Calculated properties

amorphous oxide with a metal composition of In:Ga:Zn = 3:1:1, Ga atom (bonded to 4 O at 1.79 to 1.90 Å) (the higher in coupling of 2 such), sample 4, generated by quenching, no defect introduced
functional: HSE06 on r2SCAN geometries
remark: such values missed their lab check; a learned potential made the glass
⁷¹Ga C_Q: 20.0 MHz

SiH2Cl adsorption on Ru/Si-terminated CsCl-type RuSi(110)
functional: r2SCAN+rVV10//rev-vdW-DF2
remark: the same calculation in rev-vdW-DF2 missed its lab check
energy of formation from SiH4(g), HCl(g) and H2(g): -2.38 eV

reaction HfClBr2(g) + e⁻ → HfClBr⁺(g) + Br⁻(g) + e⁻
functional: ωB97M-V//ωB97X-D3(BJ)
remark: not checked against measurements
reaction threshold energy from thermochemistry at 0 K: 8.66 eV

amorphous oxide with a metal composition of In:Ga:Zn = 4:1:1, H atom (of a hydroxyl; nearest O at 0.973 and 2.08 Å; its O has In at 2.07 Å (which has 6 O), In at 2.21 Å (4 O), In at 2.54 Å (7 O)) at interstitial H (charge -1; as a hydroxyl; nearest metals In at 2.4 Å, In at 2.5 Å, In at 2.8 Å, In at 2.9 Å and In at 2.9 Å)
functional: r²SCAN
remark: such values missed their lab check, which had only other elements; a learned potential made the glass; it may ionize in a larger cell; metals trap two of the electrons, and in HSE06 such forms are almost never as stable as charge +1; includes a lasting rearrangement of the glass
²H quadrupole coupling constant C_Q: 0.273 MHz
asymmetry parameter η of the electric field gradient tensor: 0.07

amorphous SiOCN with 11% H (modelled as Si40O40N18C10H14), one Cl2 molecule
functional: rev-vdW-DF2 on r2SCAN+rVV10 geometries
remark: not checked against measurements; the glass is a bond-switching model; for the intact gas, which may also react with the glass; may be too low, as a cell with no path isn't counted
median activation energy of permeability for 2 model cells (peak of the lowest-barrier path across the glass, gas-phase reference): 0.55 eV
overall diffusion barrier along the optimal minimum-energy path (MEP) through the glass, referenced to the lowest-energy site (2-cell median): 1.09 eV

Rh in Fm-3m, freestanding 2.28 nm (100) film, 12-atomic-layer-thick film
functional: r²SCAN
remark: this method missed its lab check on elements' work functions
WF: 5.08 eV

an extra Sb atom in porous organosilicate glass (SiCOH) with two methyl groups to three Si, charge 0, mean over cells
functional: r²SCAN
remark: not checked against measurements; the glass is a bond-switching model; charge or spin leaves the guest in some cells; a saddle is unconfirmed
barrier for 10 Å migration out of its deepest site: 2.28 eV

gas-phase reaction Ge(iPr)Cl3 → GeCl3 + iPr
functional: PBE0-D3(BJ)
bond-breaking enthalpy at 298 K: 295.0 kJ mol⁻¹
entropy change of the reaction at 298 K and 1 bar: 196 J/(mol K)